Calculated properties

At the DFT-r2SCAN level, orthorhombic Hf2Zr3In3 (No. 71) shows a field gradient Vzz (Hf) of 5.59 ×10²¹ V/m², a field gradient's asymmetry (Hf) of 0.62, a quadrupole coupling size (Hf) of 456 MHz and a highest NQR line (Hf) of 93.7 MHz.
According to DFT-r2SCAN, tetragonal ScGa5Al (No. 123) has a field gradient Vzz (Sc) of -1.47 ×10²¹ V/m², a field gradient's asymmetry (Sc) of 0.00, a quadrupole coupling size (Sc) of 7.81 MHz, a highest NQR line (Sc) of 1.67 MHz and a field gradient Vzz (Al) of 0.02 ×10²¹ V/m².
According to r²SCAN+U, β-CoB4O7 has a field gradient Vzz (Co) of 7.52 ×10²¹ V/m², a field gradient's asymmetry (Co) of 0.37, a quadrupole coupling size (Co) of 76.4 MHz and a highest NQR line (Co) of 16.1 MHz.
According to DFT-r2SCAN, cubic CaMg2 (No. 227) has a field gradient Vzz (Ca) of 0.00 ×10²¹ V/m², a field gradient Vzz (Mg) of -0.18 ×10²¹ V/m², a field gradient's asymmetry (Mg) of 0.00, a quadrupole coupling size (Mg) of 0.847 MHz and a highest NQR line (Mg) of 0.254 MHz.
According to DFT-r2SCAN, Mn2TiAl (P4/mmm) has a field gradient Vzz (Mn) of -1.16 ×10²¹ V/m², a field gradient's asymmetry (Mn) of 0.00, a quadrupole coupling size (Mn) of 9.24 MHz, a highest NQR line (Mn) of 2.77 MHz, a field gradient Vzz (Ti) of 3.22 ×10²¹ V/m² and a field gradient's asymmetry (Ti) of 0.00.
At the r²SCAN+rVV10 level, monoclinic Rb2Sm2US6 (No. 12) shows a field gradient Vzz (Rb) of -4.96 ×10²¹ V/m², a field gradient's asymmetry (Rb) of 0.10, a quadrupole coupling size (Rb) of 16.0 MHz and a highest NQR line (Rb) of 8.02 MHz.
At the DFT-r2SCAN level, tetragonal Fe3Pt12Zn (No. 123) shows a field gradient Vzz (Zn) of 0.50 ×10²¹ V/m², a field gradient's asymmetry (Zn) of 0.21, a quadrupole coupling size (Zn) of 1.47 MHz and a highest NQR line (Zn) of 0.437 MHz.
At the r²SCAN+rVV10 level, orthorhombic FrCoS2 (No. 71) shows a field gradient Vzz (Fr) of 12.9 ×10²¹ V/m², a field gradient's asymmetry (Fr) of 0.29, a field gradient Vzz (Co) of -8.14 ×10²¹ V/m², a field gradient's asymmetry (Co) of 0.02, a quadrupole coupling size (Co) of 82.7 MHz and a highest NQR line (Co) of 17.7 MHz.
At the DFT-r2SCAN level, Ni2Pt3Ga3 (P63/mcm) shows a field gradient Vzz (Ni) of -4.73 ×10²¹ V/m², a field gradient's asymmetry (Ni) of 0.00, a quadrupole coupling size (Ni) of 18.5 MHz, a highest NQR line (Ni) of 9.27 MHz, a field gradient Vzz (Ga) of 6.91 ×10²¹ V/m² and a field gradient's asymmetry (Ga) of 0.10.
According to DFT-r2SCAN, antiperovskite Ca3PN (No. 62) has a field gradient Vzz (P) of 1.27 ×10²¹ V/m², a field gradient's asymmetry (P) of 0.97, a field gradient Vzz (N) of -0.53 ×10²¹ V/m², a field gradient's asymmetry (N) of 0.93, a quadrupole coupling size (N) of 0.261 MHz and a highest NQR line (N) of 0.257 MHz.
At the DFT-r2SCAN level, Pd4Ga3 (R-3) shows a field gradient Vzz (Ga) of 5.34 ×10²¹ V/m², a field gradient's asymmetry (Ga) of 0.65, a quadrupole coupling size (Ga) of 22.1 MHz and a highest NQR line (Ga) of 11.8 MHz.
According to DFT-r2SCAN, orthorhombic MoCoAs (No. 62) has a field gradient Vzz (Mo) of -7.34 ×10²¹ V/m², a field gradient's asymmetry (Mo) of 0.13, a quadrupole coupling size (Mo) of 3.91 MHz, a highest NQR line (Mo) of 1.17 MHz, a field gradient Vzz (Co) of -0.52 ×10²¹ V/m² and a field gradient's asymmetry (Co) of 0.55.
According to DFT-r2SCAN, BaCaAg4 (P6/mmm) has a field gradient Vzz (Ba) of -3.45 ×10²¹ V/m², a field gradient's asymmetry (Ba) of 0.00, a quadrupole coupling size (Ba) of 19.7 MHz, a highest NQR line (Ba) of 9.85 MHz, a field gradient Vzz (Ca) of 1.41 ×10²¹ V/m² and a field gradient's asymmetry (Ca) of 0.00.
At the DFT-r2SCAN level, rhombohedral Sc4NiRh2Pt (No. 166) shows a field gradient Vzz (Ni) of 0.43 ×10²¹ V/m², a field gradient's asymmetry (Ni) of 0.00, a quadrupole coupling size (Ni) of 1.69 MHz, a highest NQR line (Ni) of 0.846 MHz, a field gradient Vzz (Rh) of -0.45 ×10²¹ V/m² and a field gradient's asymmetry (Rh) of 0.00.
According to DFT-r2SCAN, Sr3AgSn3 (C2/m) has a field gradient Vzz (Ag) of 7.10 ×10²¹ V/m² and a field gradient's asymmetry (Ag) of 0.32.
At the r²SCAN+U level, trigonal HgCdNiF6 (No. 163) shows a field gradient Vzz (F) of -8.60 ×10²¹ V/m² and a field gradient's asymmetry (F) of 0.41.